With PET-OMAD-S (machine-learned potential), we obtain for Ga2AlP3 (Cm) (+1% biaxial strain in the (010) plane) a volume of 20.5 Å³/atom. Calculations on Mo2Zr2S5Te3 (P3m1, No. 156) with rSCAN yield a density of states within about 0.4 eV of the Fermi level of 0.388 states/eV per atom. Calculations on CaPdP (Pmc21) with r2SCAN yield an energy of formation of -1.14 eV/atom. With PBEsol, we obtain for Ga6AlN2As5 (Cm, No. 8) a volume of 18.8 Å³/atom.